Computed values

DFT-LDA run on ordered Hf₀.₅Zr₀.₅O₂ (P2₁/m), -0.5% uniaxial strain along [100] (remark: doubtful) finished: reciprocal of the direction-averaged inverse hole effective mass = 1.806 m_e
DFT (PBE) run on Sn3S2Se4, sheet (remark: doubtful) finished: electron affinity = 5.35 eV